First-principles data

Calculations on HHgOF (space group #62) with HSE06 yield a ΔE$_f$ of -1.01 eV/atom.
With PBEsol+DMFT, we obtain for the Pt-Ni compound Pt$_4$Ni (space group #87) a largest persistent d-electron local moment in the paramagnet of 0.429 Bohr magnetons, a largest instantaneous d-electron local moment of 1.055 Bohr magnetons and a quasiparticle mass renormalization of 1.340.